Computed values

Task: estimate the r2SCAN result for rock-salt TiC (Fm-3m).
Answer: ħω_p 3.83 eV, square root of the mean-square Fermi velocity 6.78 ×10⁵ m/s and ρ0 × λ 23.3 ×10⁻¹⁶ Ω m²

Task: estimate the r2SCAN with spin–orbit coupling result for Te8Ti4V (R-3m, no. 166).
Answer: orbital contribution to the V magnetic moment with spins oriented along the c axis -0.015 Bohr magnetons and orbital moment per V atom (M ∥ a) 0.001 Bohr magnetons